crystal	space group	experimental value	theory	result
cubic In1 Si1	F-43m	-	DFT-PBE	enthalpy of formation 0.48 eV/atom
w-BN	P63mc	BN (cubic, F-43m): shear modulus 405 GPa (polycrystal, 298 K, binderless sintered, grain size 2-12 um); BN (h-BN, P63/mmc): Young's modulus 84 GPa (ceramic, 298 K)	optB88-vdW	isotropic shear modulus μ (Hill approximation) 385.1 GPa; Young's modulus (Voigt–Reuss–Hill average) 860.6 GPa; elastic stiffness constant C11 931.3 GPa; elastic stiffness constant C12 130.8 GPa; elastic stiffness constant C13 58.23 GPa